First-principles data

Zn migration in bulk Ru | RPBE (remark: the same calculation in r2SCAN missed its lab check) | Arrhenius activation energy for diffusion, including any point-defect formation term 4.41 eV
intergranular phosphorus diffusion along the Σ3(111)[1-10] symmetrical tilt boundary in fcc rhodium | PBEsol (remark: the same calculation in r2SCAN missed its lab check) | E_a along [1-10], with any defect formation energy included 2.29 eV | E_a along [11-2], with any defect formation energy included 2.29 eV | minimum activation energy over directions, referenced to bulk diffusion -0.22 eV | activation energy in the easiest direction minus the bulk value, plus the segregation energy -0.30 eV
N transport along the Σ5 (001) twist grain boundary in fcc Cu | RPBE (remark: the same calculation in r2SCAN missed its lab check; may depend on the cell's width) | E_a along [310], with any defect formation energy included 0.42 eV | E_a along [-130], with any defect formation energy included 0.43 eV | minimum activation energy over directions, referenced to bulk diffusion -0.44 eV | activation energy in the easiest direction minus the bulk value, plus the segregation energy -0.93 eV
Pt migration in bulk Ir | RPBE (remark: the same calculation in r2SCAN missed its lab check) | Arrhenius activation energy for diffusion, including any point-defect formation term 3.91 eV
interfacial diffusion of Pb at the Rh(111)/α-Al2O3(0001) coincidence interface with Al termination, matched at 3:1 surface cells, rotated by 30°, Al2O3 strained by -2.2% and -2.2% | r²SCAN (remark: this method missed its lab check; an idealized interface; the cell's two interfaces act on each other across the thin layer) | E_a along [-101], with any defect formation energy included 2.32 eV | E_a along [1-21], with any defect formation energy included 2.32 eV | minimum activation energy over directions, referenced to bulk diffusion -0.92 eV | activation energy in the easiest direction minus the bulk value, plus the segregation energy -2.15 eV